Calculated properties

| crystal | space group | theory | width of hyperbolic range [eV] | mean interband ε2 from 800 to 2500 nm |
|---|---|---|---|---|
| Sr2Ni4GeP3 | P4mm, #99 | r2SCAN | 0.00 | 24 |